Simulation summary

Calculations on the (1 1 -1) facet of CsSbO2 (C2/c, No. 15) (top layer O, then Sb, from the bulk band edges) with HSE06 yield an electron affinity of 1.87 eV.